1. hexagonal B₂Nb: PBEsol atomic volume 9.1 Å³ per atom